First-principles data

compound  symmetry  case  functional  remark  result
bare Mo(110) slab  -  O atom (in C10H14CuO4; bonded to C, and to Mo of the surface) of the adsorbed product of the step Cu(acac)2 → Cu(acac)* + acac*, adsorbate coverage of 0.89 per nm²  r²SCAN ΔSCF on r²SCAN+rVV10 geometries  not checked against measurements; the product may have lower forms  work-function-corrected O 1s binding energy shift vs. O with 2 bonded H neighbours in H2O vapour (Φ of the adsorbate-free surface added) -4.46 eV; initial-state O 1s CLS vs O bonded to 2 H in H2O(g), after adding Φ of the adsorbate-free surface 0.94 eV; core-hole relaxation component of the oxygen 1s binding energy shift relative to O bonded to 2 H in an isolated H2O molecule, vacuum-aligned by adding the work function of the adsorbate-free slab -5.40 eV
bare TiN(100)  -  O atom (in C3H5O2; bonded to C, and to Ti of the surface; one of 2 alike) of reacted EtCOOH (split into C3H5O2 (on Ti) and H (on Ti)), coverage 0.86 per nm²  r²SCAN ΔSCF on r²SCAN+rVV10 geometries  not checked against measurements; other products may be lower  core-level O 1s binding-energy shift (relative to O bonded to C in gaseous EtCOOH, after adding the adsorbate-free surface's work function) -3.31 eV; initial-state part of the O 1s shift (relative to O bonded to C in gaseous EtCOOH, after adding the adsorbate-free surface's work function) -0.44 eV; final-state (screening) part of the O 1s shift (relative to O bonded to C in gaseous EtCOOH, after adding the adsorbate-free surface's work function) -2.87 eV
low-density amorphous structure of InGaZnO4 at 4.75 grams per cubic centimetre  -  O atom (neighbours Zn at 1.80 Å (which has 3 O), Zn at 1.84 Å (3 O), In at 2.13 Å (6 O); 3.55 Å from the defect) at an O vacancy holding one H (charge +1; as H on metal; the missing O was bonded to 2 In and 1 Zn; nearest metals In at 1.7 Å, In at 2.4 Å, Ga at 3.1 Å, Zn at 3.3 Å and In at 3.6 Å)  LAK ΔSCF on r²SCAN geometries  not checked against measurements; a learned potential made the glass; without the cell's charged background, about 0.2 eV higher per unit of positive charge  XPS chemical shift ΔEb of the O 1s level relative to its mean in the defect-free film 0.08 eV
bare NiSi(010), in the setting Pnma, whose b is the shortest axis  -  O atom (in OH; bonded to H, and to Si of the surface) of reacted acetic acid (split into C2H3O (on Ni and Si) and OH (on Si)), coverage 0.89 per nm²  r²SCAN ΔSCF on r²SCAN+rVV10 geometries  not checked against measurements; the thin slab distorts; the surface is metastable, as it has a lower form; other products may be lower  O 1s BE shift (adsorbate-free surface WF added, ref. O bound to H and C in AcOH gas) -4.06 eV; initial-state part of the O 1s shift (relative to O bonded to H and C in gaseous AcOH, after adding the adsorbate-free surface's work function) -0.85 eV; final-state (screening) part of the O 1s shift (relative to O bonded to H and C in gaseous AcOH, after adding the adsorbate-free surface's work function) -3.21 eV
orthorhombic Hf0.5Zr0.5O2 capacitor with TiN(111) electrodes and an excess of 5.6 oxygen atoms per nm²  -  O atom (bonded to 2 Zr at 2.05 to 2.10 Å and 1 Hf at 2.10 Å; 2.9 Å from the defect's centre; 3.6 Å into the orthorhombic Hf0.5Zr0.5O2 from the electrode's outer plane that the polarization points away from) at an O vacancy (1.3 Å outside the electrode's outer plane that the polarization points away from) in a stack  PBEsol ΔSCF on r²SCAN geometries  atoms' shifts narrowly missed their lab check; one small model of the interface; the oxide has a head-to-head domain wall; the shift's zero is unsure by a few tenths of an eV  core-level O 1s binding-energy shift (relative to the mean line 3 to 5.5 Å from the metal in the orthorhombic Hf0.5Zr0.5O2 without the defect) -0.46 eV; initial-state part of the O 1s shift (relative to the mean line 3 to 5.5 Å from the metal in the orthorhombic Hf0.5Zr0.5O2 without the defect) -0.27 eV; final-state (screening) part of the O 1s shift (relative to the mean line 3 to 5.5 Å from the metal in the orthorhombic Hf0.5Zr0.5O2 without the defect) -0.19 eV
Ga-Zn-O in the amorphous phase (Ga:Zn at. ratio 1:1)  -  O atom (neighbours Ga at 1.89 Å (which has 4 O), Ga at 1.94 Å (4 O), Zn at 2.05 Å (5 O), Ga at 2.26 Å (5 O); 3.7 Å from the defect) at an O vacancy holding one H (charge +1; as H on metal; the missing O was bonded to 2 Ga and 2 Zn; nearest metals Zn at 1.6 Å, Zn at 1.9 Å, Ga at 3.1 Å, Zn at 3.1 Å and Ga at 3.2 Å)  r²SCAN ΔSCF  not checked against measurements; a learned potential made the glass; includes a lasting rearrangement of the glass; without the cell's charged background, about 0.2 eV higher per unit of positive charge  XPS chemical shift ΔEb of the O 1s level relative to its mean in the defect-free film 0.37 eV
amorphous In-Zn oxide (In:Zn = 1:1)  -  hydroxyl's O at interstitial H (charge +1)  r²SCAN ΔSCF  a learned potential made the glass; without the cell's charged background, about 0.2 eV higher per unit of positive charge; some sites aren't minima in HSE06; most sites include a lasting rearrangement of the glass  mean O 1s core-level binding-energy shift over the 3 sites bonded to 3 Zn (relative to the O mean in the defect-free film) 1.33 eV
OH-terminated amorphous SiO2 (4.1 OH nm⁻²)  -  O atom (in C4H10OSi; bonded to C and Si; accepting an H bond from O) of the adsorbed product of the step O-H* + O-Si(nPr)(OMe)2* → (O)2Si(nPr)(OMe)* + MeOH (earlier: Si(nPr)(OMe)3 binds at O-H and loses OMe as MeOH), adsorbate coverage of 0.69 per nm²  HSE06 ΔSCF on r²SCAN+rVV10 geometries  not checked against measurements; one small patch, and a learned potential made the glass; the surface is metastable, as it has a lower form; the product may have lower forms  core-level O 1s binding-energy shift (relative to O bonded to C and Si in gaseous Si(nPr)(OMe)3) 0.64 eV
a-In–Ga–Zn–O with cation ratio In:Ga:Zn = 2:1:1  -  O atom (of a hydroxyl; neighbours Ga at 1.87 Å (which has 4 O), Ga at 1.92 Å (5 O); H at 1.004 Å; 1.0 Å from the defect) at an O vacancy holding two H (charge +2; as one H on metal and a hydroxyl; the missing O was bonded to 2 Ga and 1 Zn; nearest metals Ga at 1.8 Å, Ga at 1.9 Å, Zn at 2.1 Å, Ga at 2.5 Å and Ga at 3.7 Å)  LAK ΔSCF on r²SCAN geometries  a learned potential made the glass; without the cell's charged background, about 0.2 eV higher per unit of positive charge  XPS chemical shift ΔEb of the O 1s level relative to its mean in the defect-free film 2.07 eV
Al2O3 on Al0.25Ga0.75N(0001)  -  O atom (bonded to 3 Al at 1.74 to 1.97 Å; 1.1 Å from the defect's centre; 4.7 Å into the amorphous Al2O3 from the interface at the N face (000-1) of Al0.25Ga0.75N) at an O vacancy (charge +2; 3.9 Å into the amorphous Al2O3 from the interface at the N face (000-1) of Al0.25Ga0.75N) in a stack  HSE06 ΔSCF  atoms' shifts narrowly missed their lab check; one small model of the interface; the glass has partly ordered; includes a wider rearrangement of the stack; atoms move off their sites  O 1s core-level shift relative to the same atom in the defect-free structure 1.28 eV
a-In–Ga–Zn–O with cation ratio In:Ga:Zn = 1:2:1  -  O atom (of those within 4 Å) whose 1s level changes most at an O vacancy holding two H (charge 0)  HSE06 ΔSCF on r²SCAN geometries  not checked against measurements; a learned potential made the glass; some sites include a lasting rearrangement of the glass  site-averaged O 1s CLS (4 sites, site BE minus mean O BE in the defect-free film) -0.54 eV; O 1s BE shift vs. the defect-free film's O mean (lowest of 4 sites) -0.84 eV; XPS binding-energy shift of O 1s from the oxygen average in the defect-free film (highest value among 4 sites) -0.04 eV; 1σ scatter in ΔEB(O 1s) over 4 sites 0.37 eV
monoclinic HfO2(010) between TiN(001) electrodes with 3.7 more O per nm²  -  O atom (bonded to 1 Al at 1.87 Å, 2 Hf at 2.08 to 2.56 Å and 1 Ti at 2.08 Å; bonded to the added Al; 2.0 Å into the monoclinic HfO2(010) from the electrode's outer plane) at Al on N's site (2.4 Å into the monoclinic HfO2(010) from the electrode's outer plane) in a stack  PBEsol ΔSCF on r²SCAN geometries  atoms' shifts narrowly missed their lab check; one small model of the interface; includes a wider rearrangement of the stack; atoms move off their sites; the shift's zero is unsure by a few tenths of an eV  O 1s binding energy minus its mean over atoms 3 to 5.5 Å from the metal in monoclinic HfO2(010) without the defect 0.26 eV; O 1s initial-state BE shift relative to the average for atoms between 3 and 5.5 Å from the metal in pristine monoclinic HfO2(010) 0.53 eV; final-state term of ΔEB(O 1s) relative to the mean EB at 3–5.5 Å from the metal in defect-free monoclinic HfO2(010) -0.27 eV
monoclinic HfO2  P2_1/c, no. 14  N_{i}–F_{O} pair, charge 0, on the O site with 3 Hf at 2.04 to 2.14 Å, atom: O with 1 N at 1.51 Å and 3 Hf at 2.11 to 2.70 Å, part of the defect  r²SCAN ΔSCF  such values missed their lab check  ΔEB(O 1s) relative to the perfect-crystal O site average 1.00 eV; O 1s initial-state CLS vs. site-averaged O in the defect-free host 1.11 eV; screening contribution to the O 1s binding-energy shift vs. the oxygen site average in the pristine crystal -0.11 eV
amorphous In-Ga-Zn oxide (In:Ga:Zn = 2:1:2)  -  O atom (neighbours Zn at 1.98 Å (which has 4 O), Zn at 2.03 Å (4 O), In at 2.18 Å (6 O), In at 2.23 Å (6 O)), defect-free, quenched sample 2  r²SCAN ΔSCF  not checked against measurements; a learned potential made the glass  XPS chemical shift ΔEb of the O 1s level relative to its mean in the defect-free film -0.01 eV
bare Ru(0001) slab  -  O atom (bonded to H and C) of intact adsorbed HCOOH, adsorbate coverage of 0.99 per nm²  RPBE ΔSCF on r²SCAN+rVV10 geometries  not checked against measurements; at best metastable, as a reacted form is lower  O 1s BE shift (adsorbate-free surface WF added, ref. O bound to H and C in HCOOH gas) -2.62 eV
a-In–Ga–Zn–O with cation ratio In:Ga:Zn = 2:1:3  -  O atom (neighbours Ga at 1.77 Å (which has 4 O), Zn at 1.88 Å (4 O), Zn at 1.97 Å (4 O)), pristine, quenched model 2  r²SCAN ΔSCF  not checked against measurements; a learned potential made the glass  XPS chemical shift ΔEb of the O 1s level relative to its mean in the defect-free film -0.11 eV